Calculated properties

DFT-r2SCAN run on Ba3GeTe in Pnma finished: total magnetic moment per atom = 0.00 μB/atom
r2SCAN+rVV10 run on ZnGe2As2S2 in P-3m1 finished: total magnetic moment per atom = 0.00 μB/atom